First-principles data

We ran DFT (r2SCAN) on PdPtBe2 (Fm-3m) and found that its atomic volume is 11.2 Å3/atom.
When cubic Al₆Ga₆MgSm₄ (Im3̄m) is calculated with DFT (r2SCAN), the atomic volume is 19.9 Å3/atom.